Simulation summary

Task: estimate the GGA-PBEsol result for a cluster of 4 Cu atoms on the 2×1-reconstructed Si(100) surface with one Cl adsorbed on each dimer atom (unreacted with the surface) (remark: the same calculation in r2SCAN+rVV10 missed its lab check; an atom lies within the surface; rests on an intact structure that is metastable against reacting with the surface; the flat form isn't level).
Answer: energy of the heaped or upright form less the flat-lying form -0.24 eV

Q: What does r²SCAN give for grain-boundary S in bcc Mo, S3 (111)[1-10] symmetric tilt boundary (replacing Mo at the most compressed boundary site, coverage of one solute atom per 0.69 nm²) (remark: this method missed its lab check)?
A: The segregation energy from a substitutional site in bulk Mo (negative if bound) is -2.23 eV.

Q: What does ωB97X-D3(BJ) give for gaseous CuCp(OH)⁺ (triplet, cation of: (cyclopentadienyl)(hydroxo)copper)?
A: The Hirshfeld charge on the Cu atom is 0.65 e, the Hirshfeld charge on the cyclopentadienyl ligand is 0.47 e, the Hirshfeld charge on the hydroxo ligand is -0.12 e, the Hirshfeld spin population on the Cu atom is 0.56, the Hirshfeld spin population on the cyclopentadienyl ligand is 0.98 and the Hirshfeld spin population on the hydroxo ligand is 0.46.

Q: What does LAK with a full core hole on r2SCAN geometries give for an O atom (neighbours Zn at 1.99 Å (which has 4 O), Zn at 2.07 Å (5 O), In at 2.13 Å (4 O), In at 2.16 Å (4 O); 2.43 Å from the defect) at an O vacancy (charge 0; the missing O was bonded to 4 In; nearest metals In at 2.0 Å, In at 2.0 Å, In at 2.5 Å, In at 3.0 Å and Zn at 3.4 Å) in a-In–Ga–Zn–O with cation ratio In:Ga:Zn = 10:1:1 (remark: such values missed their lab check; a learned potential made the glass; it may ionize in a larger cell)?
A: The shift of the onset of the O K-edge absorption (relative to the same atom without the defect) is -0.40 eV and the shift of the centroid of the O K-edge absorption (relative to the same atom without the defect) is -0.63 eV.

Q: What does r²SCAN give for the Sn_Y defect in bixbyite yttrium(III) oxide (Wyckoff 8a site, 6-fold coordinated by O, mean neighbour distance 2.28 Å)?
A: The unpaired electrons (charge +1) is 0.0, the unpaired electrons (charge -1) is 0.0, the unpaired electrons (charge -2) is 1, the unpaired electrons (charge -3) is 0.0 and the local moment on the Sn atom (charge -2, in its PAW sphere) is 0.23 μB.

Task: estimate the r2SCAN+rVV10 result for a polar tetragonal (P4mm) PbTiO3(001) slab between the (001) faces of two short-circuited platinum electrodes (17 cation planes thick, ending in TiO2, fcc Pt strained to fit the film, abrupt single-domain model, with Zr in place of all the outermost cations at its top interface, polarized toward the top interface, planes counted from the interface that the polarization points away from) (remark: not checked against measurements).
Answer: out-of-plane polar cation-anion offset in cation plane 1 0.33 Å, out-of-plane polar cation-anion offset in cation plane 2 0.53 Å, out-of-plane polar cation-anion offset in cation plane 3 0.38 Å, out-of-plane polar cation-anion offset in cation plane 4 0.54 Å, out-of-plane polar cation-anion offset in cation plane 5 0.38 Å and out-of-plane polar cation-anion offset in cation plane 6 0.54 Å

Task: estimate the r²SCAN result for Be interstitial migration in ordered Hf0.5Zr0.5O2 (space group Pc) (an ordered alloy, path: the lowest for long-range travel along one line, charge +2) (remark: a rival form or path lies close; not checked against measurements).
Answer: lowest principal value of the saddle's elastic dipole less the ground state's orientation average (positive if it expands the crystal) -4.7 eV, middle principal value of the saddle's elastic dipole less the ground state's orientation average (positive if it expands the crystal) -0.3 eV and highest principal value of the saddle's elastic dipole less the ground state's orientation average (positive if it expands the crystal) 4.8 eV

Task: estimate the rev-vdW-DF2 result for CH2CC adsorbed on Ru(0001) with an O precoverage of 3.9 nm⁻² (periodic surface cell of 1.02 square nanometres) (remark: this method missed its lab check on clean surfaces).
Answer: formation energy (against CH4(g) and H2(g)) 3.46 eV and change in adsorption energy from the clean surface (positive if weaker) 0.47 eV

Q: What does DD-PBE0 on HSE06 geometries give for the V_Ga defect in IGZO (InGaZnO4) (space group P2/m) (Ga and Zn ordered in rows, charge -2, spin 1/2, about Cs symmetry, nucleus: In with 6 O at 2.10 to 2.25 Å, 3.49 Å from the atom with the most spin) (remark: this charge is never the stable one; a lower, rearranged state exists; the state is in doubt)?
A: The quadrupole coupling eQVzz/h of ¹¹⁵In is 193 MHz and the net spin on the atom (in its Voronoi cell) is -0.001 electrons.

Q: What does transition-state theory on PBE0-D3(BJ) give for the gas-phase reaction Zr(MeCp)2Me(OMe) + NH3 → Zr(MeCp)Me(NH2)(OMe) + MeCpH (remark: not checked against measurements; the barrier from the reactants' complex may be much higher)?
A: The log10 of the rate per molecule in s⁻¹ under 100 Pa of the co-reactant (200 °C) is -11.9, the log10 of the rate per molecule in s⁻¹ under 100 Pa of the co-reactant (300 °C) is -9.4 and the log10 of the rate per molecule in s⁻¹ under 100 Pa of the co-reactant (400 °C) is -7.6.

Task: estimate the HSE06-D3(BJ)//r2SCAN+rVV10 result for the reaction C5H9O2* + H2 → tBuCOOH + H* at a full inhibitor layer of pivalic acid (bound by tBuCOOH + OH* → C5H9O2* + H2O; 3.6 per nm²) on a-Al2O3 with an OH site density of 7.2 sites/nm² (1.11 nm² periodic slab model) (remark: r2SCAN+rVV10 missed its lab check on layers' densities and losses; a higher saddle may lie on the way; one patch of a glass that a learned potential made; the slab has a lower form).
Answer: activation barrier (from the adsorbed state) 1.21 eV and transition-state energy (relative to the separated reactants) 1.16 eV

Q: What does RPBE ΔSCF on r2SCAN+rVV10 geometries give for a surface Ni atom (bonded to 6 Al and 3 Ni, and to Cl of the adsorbate; 0.2 Å below the adsorbate-free surface's top heavy atom) beside reacted SOCl2 (split into OS (on Al and Ni) and 2 × Cl (on Al and Ni)) on bare NiAl(110) (coverage 1.08 per nm²) (remark: its lab check passed, but had no case like this; other products may be lower)?
A: The core-level Ni 2p3/2 binding energy (from the Fermi level, calibrated to one measured line) is 852.47 eV and the core-level Ni 2p3/2 binding-energy shift (relative to the substrate's own line) is -0.41 eV.